Computed values

Compound & Case & Theory & Remark & Energy of segregation from the slab's innermost layers (negative when energetically favourable) [eV per La] \\
\hline
isolated slab with 6 metal-atom layers built from bulk P42/nmc HfO$_{2}$ in the (101) orientation & indexed on a 3.6 × 3.6 × 5.2 Å cell, with 2 H2O taken up on each face, doped with 1 La for Hf and 1 interstitial H per 45 Å² cell, dopants in the outermost cation layer at the face with the lower vacuum level before doping & r2SCAN+rVV10 & this method missed its lab check; includes the doped film's leaving its phase & -1.931 \\
m-Hf$_{0.5}$Zr$_{0.5}$O$_{2}$ (-111) slab in vacuum (P21/c, 6 cation layers) & Hf and Zr in alternate planes, 2×1 cell, bare, doped with 2 La for Hf and 1 O vacancy per 88 Å² cell, dopants in the outermost cation layer & r2SCAN+rVV10 & this method missed its lab check & -1.824 \\